Q: What does r2SCAN+rVV10 give for R-3m BaTiF6(01-12) on F-43m InP(110)?
A: The work of interfacial separation is 0.368 J m⁻², the shortest interatomic distance across the interface is 2.27 angstrom and the interfacial dipole is -0.627 eV.

Task: estimate the r2SCAN+rVV10 result for Pnma Cr3C2(001) on Fm-3m Cu(111), fit 4.
Answer: work of interfacial separation 3.62 J m⁻², shortest interatomic distance across the interface 2.25 angstrom and work function difference (film minus the substrate) -0.194 eV

Q: What does r2SCAN+rVV10 give for Pnma GdGaO3(100) on P2/c ScTaO4(110)?
A: The work of interfacial separation is 1.96 J m⁻², the shortest interatomic distance across the interface is 1.93 angstrom and the interfacial dipole is -0.605 eV.

Task: estimate the r2SCAN+rVV10 result for cubic RuAl(110) on a trigonal SrMg₂As₂(0001) substrate, coincidence cell 3 (remark: this method failed a lab check: work of separation).
Answer: work of interfacial separation 1.61 J m⁻²

Task: estimate the r2SCAN+rVV10 result for F-43m GaP(110) on P42/mnm SnO2(110).
Answer: work of interfacial separation 1.51 J m⁻², shortest interatomic distance across the interface 1.67 angstrom and interfacial dipole -0.862 eV

Q: What does r2SCAN+rVV10 give for cubic CdSe(110) on a cubic AlSb(110) substrate?
A: The work of interfacial separation is 1.28 J m⁻², the shortest interatomic distance across the interface is 2.44 angstrom and the interfacial dipole is -0.00529 eV.

Task: estimate the r2SCAN+rVV10 result for I-4 Cu2ZnSnSe4(100) on Pnnm RuP2(101).
Answer: work of interfacial separation 1.55 J m⁻², shortest interatomic distance across the interface 2.27 angstrom and interfacial dipole -0.329 eV

Task: estimate the r2SCAN+rVV10 result for bcc Li(110) on a bcc Nb(110) substrate.
Answer: work of interfacial separation 1.93 J m⁻², shortest interatomic distance across the interface 2.94 angstrom and work function difference (film minus the substrate) -1.48 eV

Q: What does r2SCAN+rVV10 give for orthorhombic Gd₃NbO₇(100) on an orthorhombic Ta₃N₅(001) substrate?
A: The work of interfacial separation is 2.31 J m⁻², the shortest interatomic distance across the interface is 2.01 angstrom and the interfacial dipole is -2.50 eV.

Task: estimate the r2SCAN+rVV10 result for orthorhombic Pd₂B(101) on a rhombohedral Bi₂Te₃(0001) substrate (remark: this method failed a lab check: work of separation).
Answer: work of interfacial separation 0.867 J m⁻²

Task: estimate the r2SCAN+rVV10 result for cubic LaN(100) on a cubic SrTiO₃(100) substrate, coincidence cell 3.
Answer: work of interfacial separation 2.25 J m⁻², shortest interatomic distance across the interface 1.92 angstrom and interfacial dipole -2.20 eV

Q: What does r2SCAN+rVV10 give for hexagonal Cr₂AlC(0001) on a hexagonal Ti₂AlC(0001) substrate?
A: The work of interfacial separation is 5.09 J m⁻², the shortest interatomic distance across the interface is 2.40 angstrom and the work function difference (film minus the substrate) is -0.0744 eV.

Task: estimate the r2SCAN+rVV10 result for monoclinic TiS₃(10-1) on a monoclinic BiVO₄(110) substrate, coincidence cell 3.
Answer: work of interfacial separation 0.389 J m⁻², shortest interatomic distance across the interface 2.21 angstrom and interfacial dipole 0.364 eV

Q: What does r2SCAN+rVV10 give for grossite CaAl₄O₇(110) on a monoclinic Bi₂O₃(010) substrate?
A: The work of interfacial separation is 1.57 J m⁻², the shortest interatomic distance across the interface is 1.75 angstrom and the interfacial dipole is 0.166 eV.

Q: What does r2SCAN+rVV10 give for hexagonal InGaO₃(0001) on an ε-GaSe(0001) substrate?
A: The work of interfacial separation is 0.273 J m⁻², the shortest interatomic distance across the interface is 3.13 angstrom and the interfacial dipole is -0.667 eV.

Q: What does r2SCAN+rVV10 give for TaN(10-11) [P-62m] on a rhombohedral NaNO₃(10-11) substrate (remark: this method failed a lab check: work of separation)?
A: The work of interfacial separation is 2.51 J m⁻².

Q: What does r2SCAN+rVV10 give for hexagonal ZnS(10-10) [4H polytype] on a tetragonal Bi₂OS₂(001) substrate?
A: The work of interfacial separation is 0.563 J m⁻², the shortest interatomic distance across the interface is 2.36 angstrom and the interfacial dipole is 0.418 eV.

Q: What does r2SCAN+rVV10 give for tetragonal CaO₂(001) on a hexagonal BN(0001) substrate?
A: The work of interfacial separation is 0.372 J m⁻², the shortest interatomic distance across the interface is 2.90 angstrom and the interfacial dipole is 0.0106 eV.

Q: What does r2SCAN+rVV10 give for monoclinic Ag₂SiS₃(001) on a hexagonal InGaO₃(10-12) substrate?
A: The work of interfacial separation is 0.457 J m⁻², the shortest interatomic distance across the interface is 2.17 angstrom and the interfacial dipole is -0.250 eV.

Q: What does r2SCAN+rVV10 give for rhombohedral Sb(0001) on a hexagonal Ru(0001) substrate?
A: The work of interfacial separation is 2.16 J m⁻², the shortest interatomic distance across the interface is 2.57 angstrom and the work function difference (film minus the substrate) is -1.10 eV.

Task: estimate the r2SCAN+rVV10 result for Fm-3m Pt(110) on Pnma TiB(001), fit 3.
Answer: work of interfacial separation 5.64 J m⁻², shortest interatomic distance across the interface 2.08 angstrom and work function difference (film minus the substrate) 1.85 eV

Q: What does r2SCAN+rVV10 give for β′-NbRu(101) on an anti-Ruddlesden–Popper Ca₄Bi₂O(001) substrate (remark: this method failed a lab check: work of separation)?
A: The work of interfacial separation is 1.79 J m⁻².

Task: estimate the r2SCAN+rVV10 result for fcc Au(111) on a hexagonal Sr(0001) substrate.
Answer: work of interfacial separation 2.28 J m⁻², shortest interatomic distance across the interface 2.91 angstrom and work function difference (film minus the substrate) 2.44 eV

Q: What does r2SCAN+rVV10 give for P63/mmc WB2(10-12) on P-6m2 WC(10-11)?
A: The work of interfacial separation is 4.79 J m⁻², the shortest interatomic distance across the interface is 2.06 angstrom and the work function difference (film minus the substrate) is 0.601 eV.